{"formula": "triclinic Mg₂Si₂P₂SbAs", "sg": "P1, no. 1", "xc": "PBEsol+SOC", "remark": "doubtful: it includes the strain energy of another functional's geometry", "formation energy [eV atom⁻¹]": -0.26}
{"formula": "orthorhombic NbPtSi", "sg": "Pnma, no. 62", "xc": "DFT-PBEsol", "formation energy [eV atom⁻¹]": -0.87}
{"formula": "hexagonal Ta₂Mo₃N₅", "sg": "P-6m2, no. 187", "xc": "DFT-HSE06", "formation energy [eV atom⁻¹]": -0.62}
{"formula": "tetragonal VNi₂Si₂", "sg": "P4/mbm, no. 127", "xc": "DFT-r2SCAN", "formation energy [eV atom⁻¹]": -0.43}
{"formula": "triclinic Ag₃SbS₂TeSe", "sg": "P1, no. 1", "xc": "DFT-r2SCAN", "formation energy [eV atom⁻¹]": -0.14}
{"formula": "vacancy-ordered double perovskite cesium hafnium bromide", "sg": "Fm-3m, no. 225", "xc": "TM", "formation energy [eV atom⁻¹]": -1.93, "expt.": "formation enthalpy -1793 kJ/mol, or -2.065 eV/atom (298 K)"}
{"formula": "Zr3PdPtNiAl3", "sg": "P-6", "xc": "DFT-PBEsol", "formation energy [eV atom⁻¹]": -0.84}
{"formula": "monoclinic Cu₄SnSiS₆", "sg": "Cm, no. 8", "xc": "DFT-HSE06", "formation energy [eV atom⁻¹]": -0.50}
{"formula": "cubic LiZrRuAs", "sg": "F-43m, no. 216", "xc": "PET-OMAD-S (machine-learned potential)", "formation energy [eV atom⁻¹]": -0.57}
{"formula": "triclinic CuHg₂As₂O₈", "sg": "P-1, no. 2", "xc": "DFT-PBEsol", "formation energy [eV atom⁻¹]": -0.90}
{"formula": "trigonal SnGeSi₄", "sg": "P3m1, no. 156", "xc": "DFT-PBEsol", "formation energy [eV atom⁻¹]": 0.10}
{"formula": "orthorhombic Ti₂RhAl₅", "sg": "Cmmm, no. 65", "xc": "DFT-HSE06", "remark": "doubtful: it includes the strain energy of another functional's geometry", "formation energy [eV atom⁻¹]": -0.65}
{"formula": "Cd5SSe4", "sg": "R3m", "xc": "optB88-vdW", "formation energy [eV atom⁻¹]": -0.61}
{"formula": "tetragonal hafnium diphosphide", "sg": "P4/nmm, no. 129", "xc": "DFT-HSE06", "formation energy [eV atom⁻¹]": -0.99}
{"formula": "orthorhombic strontium disulfide", "sg": "Immm, no. 71", "xc": "DFT-PBEsol", "formation energy [eV atom⁻¹]": -1.41}
{"formula": "orthorhombic TaAu₅", "sg": "Cmmm, no. 65", "xc": "DFT-HSE06", "formation energy [eV atom⁻¹]": 0.09}